Simulation summary

* amorphous Hf-Sr-Al-O-N (cation ratio Hf:Sr:Al = 75:19:6, N/(N+O) = 0.28): r2SCAN meta-GGA (remark: a learned potential made the glass) zero-frequency dielectric constant 19.9
* amorphous In–Sb–Te–S (18 at.% In, 20 at.% Sb, 52 at.% Te and 10 at.% S): r2SCAN+rVV10 (remark: a learned potential made the glass) ρ 5.591 g/cm³, elastic modulus (E) 22.7 GPa, average coordination number 2.99, mean nearest-neighbour bond distance 2.819 Å, formation energy per atom (E_form) -0.181 eV atom⁻¹
* amorphous As27Ge18Sb10Te36.9Se8.1: r2SCAN+D3 (remark: a learned potential made the glass) formation energy per atom (ΔEf) 0.0384 eV atom⁻¹
* amorphous Ge–Si–Sb–Se (37 at.% Ge, 28 at.% Si, 5 at.% Sb and 30 at.% Se): r2SCAN with HSE06's shift (remark: a learned potential made the glass; this method failed a lab check: Tauc gap, between like materials) calculated Tauc gap 0.822 eV
* amorphous TiNbOx (Ti:Nb = 80:20): r2SCAN meta-GGA (remark: a learned potential made the glass) zero-frequency dielectric constant 31.0
* amorphous Sb–Se–S (5 at.% Sb, 82 at.% Se and 13 at.% S): r2SCAN meta-GGA (remark: a learned potential made the glass) zero-frequency dielectric constant 8.31
* amorphous Ge–Sb–Se (35 at.% Ge, 15 at.% Sb and 50 at.% Se): r2SCAN with HSE06's shift (remark: a learned potential made the glass) refractive index at 1550 nm 3.836
* amorphous In86Hf14 oxide: r2SCAN meta-GGA (remark: a learned potential made the glass) zero-frequency dielectric constant 17.5